Calculated properties

[HSE06 on r²SCAN+rVV10 geometries] unsupported 6-cation-layer (010) slab cleaved from ferroelectric o-Hf₀.₅Zr₀.₅O₂ (Pca21), polarization along c, alternating Hf/Zr cation planes, biaxially strained by -1.5%, bare surfaces (remark: not checked against measurements; the k-mesh can miss a band edge): average bulk-based EA of the two surfaces = 2.60 eV
[HSE06 on r²SCAN+rVV10 geometries] unsupported 6-cation-layer (010) slab cleaved from ferroelectric o-ZrO₂ (Pca21), c-axis polarization, 2 HF added to each side of the slab, in-plane cell area 27 Å² (remark: not checked against measurements; sensitive to the arrangement of H; the k-mesh can miss a band edge): EA (bulk band edge, higher-vacuum-level surface) = 2.56 eV, depth of the bulk conduction band minimum below vacuum on the lower-vacuum-level side = 2.40 eV
[HSE06 on r²SCAN+rVV10 geometries] free-standing HfO₂ slab (parent phase: tetragonal P42/nmc, orientation: (110), cation layers: 2), 2 adsorbed H₂O per face per 26 Å² surface unit cell, indices based on a 3.6 × 3.6 × 5.2 Å unit cell (remark: not checked against measurements; sensitive to the arrangement of H; the k-mesh can miss a band edge): average bulk-based EA of the two surfaces = 0.24 eV